Computed values

BiPoO4 (Cc, monoclinic) by r²SCAN → average QTAIM atomic volume of Bi 18.1 Å³, average QTAIM atomic volume of Po 15.0 Å³, average QTAIM atomic volume of O 14.0 Å³
ordered Ba0.5Ca0.5CO3 (P321, trigonal) by r²SCAN → electron eff. mass (ab plane) 1.1 mₑ, electron effective mass along [001] 1.0 mₑ
Pr8B7Cl7 (P-1, triclinic) by r²SCAN → average QTAIM atomic volume of Pr 22.0 Å³, average QTAIM atomic volume of B 12.9 Å³, average QTAIM atomic volume of Cl 27.4 Å³
C14H12BrNO2 (Pc, monoclinic) by r²SCAN+rVV10 → average QTAIM atomic volume of C 9.9 Å³, average QTAIM atomic volume of H 6.0 Å³, average QTAIM atomic volume of O 15.8 Å³, average QTAIM atomic volume of N 14.2 Å³, average QTAIM atomic volume of Br 36.4 Å³